Calculated properties

Formula	Space group	Case	Theory	Remark	Result
the reaction cyclo[C(CH2O)CHCHCHCH]* + O* → cyclo[C(CHO)CHCHCHCH]* + OH* on Rh(100)	-	-	r2SCAN+rVV10//rev-vdW-DF2	not checked against measurements	reaction energy for separately adsorbed reactants and products -0.24 eV
β-Ga2O3	-	complex formed by a Fe atom occupying a Ga lattice site and H at an interstitial site, on the Ga site with 6 O neighbours at a mean 2.00 Å, net spin 4 μB at charge +2 and 5 μB at charge +1	HISS	the pair isn't bound at some charges; such values missed their lab check	emission linewidth at 0 K for electron capture by the +2 charge state 0.67 eV
Ta2O5 in the amorphous state	-	one triplet O2 molecule, at one cell's lowest site, centred 2.5 Å from the nearest atom of the undisturbed glass, closest contact O to O 2.65 Å	PBE0-D3(BJ) on r2SCAN+rVV10 geometries	not checked against measurements; a learned potential made the glass; the search can miss sites where the gas takes an electron or reacts	energy of solution from the gas phase (negative if energetically favourable) -0.06 eV
monoclinic HfO2	-	complex formed by a C atom occupying an O lattice site and a Si atom occupying a Hf lattice site, charge -1, spin 1/2, on the O site with 4 Hf at a mean 2.20 Å, about C1 symmetry, nucleus: Hf with 6 O at 2.05 to 2.30 Å and 1 C at 2.51 Å, 2.51 Å from the atom with the most spin	DFT-HSE06	this charge is never the stable one; the isotropic part lacks core polarization	isotropic hyperfine coupling constant of ¹⁷⁷Hf 21.7 MHz; axial part (A∥ − A_iso)/2 of the ¹⁷⁷Hf hyperfine tensor 2.76 MHz
bare GaAs(110)	-	W atom (in F5W; bonded to 5 F, and to As of the surface) of the adsorbed product of the step WF6 → WF5* + F*, coverage 0.74 per nm²	r2SCAN ΔSCF on r2SCAN+rVV10 geometries	its lab check passed, but had no case like this; its calibration, in a metal, may not carry over; the product may have lower forms; less sure, as electrons probably drifted into a level that the hole pulls down; less sure for a transition metal in a compound	EB(W 4f7/2) (adsorbate-free surface E_vac = 0, calibrated to one experimental line) 40.23 eV
amorphous HfO2 film on amorphous In3GaZn2O8	-	O atom (bonded to 1 H at 0.97 Å, 2 Hf at 2.17 to 2.27 Å and 1 Zn at 2.22 Å; bonded to the added H; 1.2 Å into the amorphous HfO2 from the interface) at an O vacancy with added H (charge +1; 0.4 Å into the amorphous HfO2 from the interface) in a stack	PBEsol ΔSCF on HSE06 geometries	atoms' shifts narrowly missed their lab check; one small model of the interface; atoms move off their sites; the passivant doesn't stay bonded at the defect	EB − ⟨EB⟩ for O 1s (average taken inside the amorphous HfO2 without the defect) 1.27 eV; O 1s binding energy shift due to initial-state effects, relative to the line averaged over the interior of the amorphous HfO2 before the defect is introduced 0.72 eV; final-state shift ΔEFS(O 1s) vs. the mean line inside a-HfO2 without the defect 0.55 eV
quartz (SiO2)	P3_221	complex formed by a C atom occupying a Si lattice site and a Zr atom occupying a Si lattice site, charge +1, spin 1/2, about C1 symmetry, nucleus: Zr with 4 O at 1.90 to 2.07 Å, part of the defect, 2.98 Å from the atom with the most spin	r2SCAN on HSE06 geometries	-	⁹¹Zr nuclear quadrupole coupling constant (NQCC) 30.8 MHz; spin-up minus spin-down electron count in the atom's Voronoi cell -0.002 electrons
gas-phase dissociative ionization e⁻ + SiPhF3 → SiPhF2⁺ + F + 2 e⁻	-	-	CCSD(T)//ωB97X-D3(BJ)	not checked against measurements	thermodynamic energy threshold E_thr at 0 K 14.15 eV
SiH3SiH2SiH2 adsorbed on Si-terminated IrSi(011) (axes b < a < c) precovered with 8.9 Cl per nm²	-	1.57 nm² cell	r2SCAN+rVV10//rev-vdW-DF2	the same calculation in rev-vdW-DF2 missed its lab check on clean surfaces	E_form using SiH4 gas and H2 gas as references -1.14 eV
cleavage by F⁻ with NH4⁺ of the Si–O bond of Si(NH2)2(OH)–OSiH3, a silicon oxynitride cluster, in aqueous medium	-	3 further explicit waters, etchant at 1 mol/L, its parts already together, associative path	PBE0-D3(BJ)/SMD//B3LYP-D4	this method missed its lab check	ΔG(INT3, adduct) vs. separated reactants at 25 °C -23.0 kJ/mol; free energy of the Si–O bond-breaking transition state TS4 relative to the isolated reactants at 25 °C 36.5 kJ/mol; product-complex free energy at 25 °C, referenced to the free reactants -0.9 kJ/mol
the reaction Al(CH3)2Cl* → Al(CH3)2* + Cl* on Al-terminated θ-CuAl2(001) precovered with 3.8 (Cp) per nm²	-	1.83 nm² cell	harmonic transition-state theory on r2SCAN+rVV10//rev-vdW-DF2	the same calculation in rev-vdW-DF2 missed its lab check on clean surfaces' barriers; the barrier may be far too high, as the path may not begin at the reactant's lowest pose; the surface itself rearranges; the layer rearranges into a higher form than its reference, and a lower one may exist; the search may have missed a lower arrangement of the layer; any barrier to entering the layer is left out; only an estimate, as no saddle converged; may be too fast, as any rise to the separated fragments isn't counted	log10 of the probability of reaction per impinging gas molecule at 300 °C, provided the layer does not block it -9.0
amorphous Ga-Zn oxide (Ga:Zn = 1:5)	-	Zn atom (bonded to 4 O; 2.95 Å from the defect) at interstitial H (charge -1; as H on metal; nearest metals Zn at 1.6 Å, Ga at 2.6 Å, Zn at 2.7 Å, Zn at 3.0 Å and Ga at 3.0 Å)	HSE06 on r2SCAN geometries	such values missed their lab check; a learned potential made the glass; usually not the lowest form at this charge; includes a lasting rearrangement of the glass	⁶⁷Zn NQCC (C_Q) -18.1 MHz
hexagonal TaSi2	P6_222	solute Bi atoms, rich limits set by the pure elements or spontaneous vacancies, ignoring other compounds	DFT-r2SCAN	this method missed its lab check	activation energy for Si-vacancy-mediated diffusion at equilibrium under Ta-rich conditions, referenced to the most stable site 1.78 eV; equilibrium activation energy for diffusion by the Si vacancy mechanism, relative to its most stable site (Si-rich limit) 2.47 eV
wurtzite GaN with 16.7% Ca and 16.7% Hf on the cation sublattice	-	(0001) film at +2% biaxial strain, one quasi-random Ga32Ca8Hf8N48 cell, uniform polarization reversal through the layered hexagonal structure	r2SCAN+rVV10	-	average displacement of the anions with respect to the cations 1.083 Å; mean effective charge of an anion over its switching displacement -3.14 e
C replacing Si at the coincidence heterointerface of the tetragonal polymorph of WSi2, (110) face, and the Ta-terminated (0001) face of WC-prototype TaN	-	substituting on the most open Si site, one solute atom per 0.71 nm², matched at 4:9 surface cells, rotated by 0.2°, TaN strained by 3.1% and 2.3%	DFT-r2SCAN	not checked against measurements; an idealized interface, with no sites tried inside the TaN; the solute relaxes over 1 Å off that site	segregation energy relative to a substitutional site in bulk WSi2 (negative = favorable segregation) -2.02 eV
F_S in free-standing monolayer 2H-WS2 under 2% biaxial compressive strain	-	-	DFT-HSE06	not checked against measurements	neutral-defect formation energy versus F2(g) and α-S -0.01 eV
a-InGaZnO (In:Ga:Zn = 1:1:4)	-	Ga atom (bonded to 4 O and 1 H; to 5 O without the defect; 1.74 Å from the defect) at an O vacancy holding one H (charge -1; as H on metal; the missing O was bonded to 2 Ga and 2 Zn; nearest metals Zn at 1.3 Å, Ga at 1.9 Å, Ga at 2.4 Å, Zn at 2.5 Å and Zn at 2.9 Å)	DFT-r2SCAN	not checked against measurements; a learned potential made the glass; metals trap two of the electrons, and in HSE06 such forms are almost never as stable as charge +1; without the cell's charged background, about 0.2 eV higher per unit of positive charge; with the core hole its sign may differ	ΔEB(Ga 1s, initial state) with respect to the pristine-film Ga average 0.49 eV; initial-state ΔBE(Ga 1s) vs. the same atom without the defect 0.23 eV
interstitial Ru in amorphous CaMgSi2O6	-	charge 0, mean over cells	DFT-r2SCAN	a learned potential made the glass	Bader net charge qB of Ru at the top of the migration barrier -0.02 e; net spin moment at the transition state of migration 1 μ_B; shortest interatomic distance to Ru at the migration transition state 2.06 Å; strain energy of the glass at the transition state of migration 2.18 eV
orthorhombic Si2CN4	Aea2	vanadium atom occupying a C lattice site	r2SCAN with HSE06 band edges	the carriers may be the host's own; a charge may not be stable; this method missed its lab check	lowest stable net charge -3 e
a-InGaZnO4 (cooling rate 3 K/ps)	-	Zn atom (bonded to 4 O; 2.18 Å from the defect) at an O vacancy (charge 0; the missing O was bonded to 2 In and 2 Zn; nearest metals In at 1.9 Å, In at 1.9 Å, Zn at 2.2 Å, Zn at 2.3 Å and Ga at 3.4 Å)	DFT-r2SCAN	such values missed their lab check; a learned potential made the glass	⁶⁷Zn NQCC (C_Q) -25.1 MHz; electric field gradient asymmetry parameter 0.54
clean Ru(0001)	-	band of the symmetric In-C stretch of CH3 bonded to In (one mode per cell) at the reacting site after the step InMe3 → InMe2* + Me*, 1.0 nm² cell	rev-vdW-DF2	such values missed their lab check in r2SCAN+rVV10; the product may have lower forms	harmonic vibrational frequency 433 cm-1
Nb(CH3)3Cl2* dissociation to Nb(CH2)(CH3)2Cl2* + H* over Si-precovered, Si-terminated NbSi2(10-12) (13.7 adatoms/nm²)	-	1.53 nm² cell	optB88-vdW//rev-vdW-DF2	the same calculation in rev-vdW-DF2 missed its lab check on clean surfaces' barriers; the layer has a lower arrangement that the search missed; it binds differently on the clean surface	difference in gas-referenced transition-state energy between the covered and clean surfaces (covered − clean) 1.31 eV
cubic InAl3P4	P-43m	Mo atom occupying an In lattice site, an ordered alloy	DFT-HSE06	less sure for a partly filled d or f shell; the host's gap may be too narrow	(1+/0) charge transition level above the VBM 1.36 eV; donor ionization energy (1+/0) 1.05 eV; acceptor ionization energy (0/1-) 1.90 eV; (0/1-) charge transition level below the CBM 0.51 eV
a (001) superlattice of perovskite BaTiO3 and BaSnO3	-	2 and 2 cation planes in turn, stress-free, space group Amm2, pseudocubic axes a ≤ b	PBEsol on r2SCAN+rVV10 geometries	this method missed its lab check	a-axis high-frequency permittivity ε∞ 5.11; ε∞ (E ∥ b) 5.11; optical-frequency dielectric constant for E ∥ c 5.32
As vacancy with extra F near the In-terminated InAs(001)/Al2O3 interface	-	2.0 Å into the InAs from interface 1, the upper cation-terminated (001) face of InAs against Al2O3	DFT-HSE06	one site in one model; its depth differs with its charge; this method missed its lab check	isotropic hyperfine coupling constant A_iso of the 115In nucleus with the most spin density, charge state +1 7832.8 MHz
a-InGaZnO (In:Ga:Zn = 2:3:1)	-	Ga atom (bonded to 5 O; 3.59 Å from the defect) at an O vacancy (charge +2; the missing O was bonded to 1 In and 2 Ga; nearest metals Ga at 2.3 Å, Ga at 2.4 Å, In at 2.6 Å, Zn at 2.8 Å and Ga at 3.1 Å)	HSE06 on r2SCAN geometries	such values missed their lab check; a learned potential made the glass; includes a lasting rearrangement of the glass	⁷¹Ga C_Q -20.2 MHz
amorphous In-Zn-O with In:Zn = 5:1	-	O atom (bonded to 3 In; 2.03 Å from the defect) at interstitial H (charge -1; as a hydroxyl; nearest metals In at 2.5 Å, In at 2.5 Å, In at 2.6 Å, In at 2.9 Å and In at 2.9 Å)	DFT-r2SCAN	not checked against measurements; a learned potential made the glass; the structure isn't a minimum in HSE06; it may ionize in a larger cell; metals trap two of the electrons, and in HSE06 such forms are almost never as stable as charge +1; includes a lasting rearrangement of the glass; without the cell's charged background, about 0.2 eV higher per unit of positive charge; with the core hole its sign may differ	ΔEB(O 1s, initial state) with respect to the pristine-film O average 0.22 eV; initial-state ΔBE(O 1s) vs. the same atom without the defect 0.31 eV
cubic Ta	Im-3m	vacancy-mediated migration of Ca, on Ta's site, paired with a vacancy of Ta	DFT-r2SCAN	not checked against measurements; may not be converged with the cell's size	Eb(solute–vacancy), with Eb > 0 for attraction 1.07 eV
hydroxylated rutile SnO2(110), with 4.7 terminal OH and 4.7 bridging OH per nm²	-	ordered monolayer of the silanetriol C18H40O3Si (O-H* + R-Si(OH)3 → O-Si(OH)2R* + H2O, R = octadecyl)	optB88-vdW on rev-vdW-DF2 geometries	not checked against measurements; sensitive to the slab's thickness; the silanes aren't cross-linked; a small difference, which magnifies errors	energy change per molecule added on taking the packing density from 3.11 to 4.66 per nm² (negative if energy is released) -2.0 eV
nitrided SiO2/4H-SiC (polar faces)	-	O vacancy with added H (charge 0; spin moment 1 μB; 1.6 Å into the amorphous SiO2 from the interface at the Si face (0001) of 4H-SiC; nearest its centre are Si at 0.7 Å, O at 1.5 Å and O at 1.5 Å) in a stack	PBEsol on HSE06 geometries	atoms' shifts narrowly missed their lab check; one small model of the interface; a lower structure may be missing	initial-state Si 2p binding energy shift due to the defect, for a single atom 3.2 Å from the defect centre -0.28 eV; initial-state O 1s binding energy shift due to the defect, for a single atom 3.2 Å from the defect centre 0.09 eV; mean defect-induced chemical shift of the carbon 1s binding energy (initial state, 2 atoms at 3.6 Å from the defect centre) 0.17 eV; initial-state O 1s binding energy shift due to the defect, for a single atom 3.6 Å from the defect centre -0.01 eV; initial-state N 1s binding energy shift due to the defect, for a single atom 3.8 Å from the defect centre 0.08 eV; initial-state O 1s binding energy shift due to the defect, for a single atom 4.7 Å from the defect centre 0.03 eV
a-InGaZnO (In:Ga:Zn = 3:2:1)	-	O atom (of a hydroxyl; neighbours Ga at 1.96 Å (which has 5 O), Ga at 1.98 Å (3 O), In at 2.42 Å (5 O); H at 1.019 Å; 1.02 Å from the defect) at interstitial H (charge -1; as a hydroxyl; nearest metals Ga at 2.3 Å, In at 2.5 Å, Ga at 2.5 Å, In at 2.6 Å and In at 2.9 Å)	LAK on r2SCAN geometries	such values missed their lab check; a learned potential made the glass; metals trap two of the electrons, and in HSE06 such forms are almost never as stable as charge +1; includes a lasting rearrangement of the glass	¹⁷O quadrupolar coupling constant C_Q -3.68 MHz; electric field gradient asymmetry parameter 0.55
α-AlF3(11-20)	-	reaction Al(C2H5)2* + F* + Zn(C2H5)2(g) → Al(C2H5)3* + ZnF(C2H5)(g) at a top Al atom (originally bonded to 5 F), 1.39 nm² cell	RPBE//r2SCAN+rVV10	not checked against measurements; a state may be metastable	energy of reaction for ligand uptake 1.56 eV